r²SCAN run on Cs₃MnO₃ in P1, triclinic, Ba(Cs) defect (5-fold site), 1 out of 12 finished: substitution energy E_sub = -0.72 eV